Simulation summary

Crystal  Symmetry  Case  Theory  Surface energy [J/m²]
Ti3ON  R-3  (10-17) slab  DFT (r2SCAN)  2.18
Li2In3Ge3  Imm2  (010) surface  DFT (r2SCAN)  0.72